RbVBr$_{3}$, film with its surfaces parallel to the (10-10) planes, ~13 Å thick; HSE; calculated electronic band gap: 3.1 eV
Y2CuTe in P21/m, Li substituting for Cu, 1 in 8; BLYP (remark: doubtful: it includes the strain energy of another functional's geometry); energy of substitution: 0.7 eV
MgRu2Sn2 in P4/mbm, (100) surface, 3.7 Å film; PBEsol+DMFT; maximum dynamically screened moment of a d shell in the paramagnetic state: 0.376 μ_B; maximum short-time (τ = 0) d-shell moment: 1.567 μ_B; quasiparticle mass enhancement: 1.356
NiAs-type titanium monoselenide, Ni replacing Ti (NiTi), on 1 of 18 sublattice sites; PET-OMat-S (machine-learned potential); energy of substitution: 1.5 eV
Sc2MnMoO6 in R3; GGA-PBEsol (remark: doubtful); atomic volume: 11 Å^3/atom
SrTaIr (100) surface in P4/nmm, 9.0 Å slab; r²SCAN; average nearest-neighbor distance: 2.787 Å; distance between the top and bottom atomic planes of the slab: 7.074 Å; smallest interatomic separation: 2.432 Å
MgCdSe$_{2}$ in Cm, Te replacing Se (TeSe) (site 5 of 6), on 1 of 18 sublattice sites; TM; calculated largest spacing between adjacent energy levels near the Fermi level: 1.696 eV; calculated energy gap between occupied and unoccupied states: 1.696 eV
Ge$_{2}$Te$_{3}$ (11-20) surface in R-3m, 10.1 Å slab; GGA-PBEsol; γ$_{surf}$: 0.4 J/m²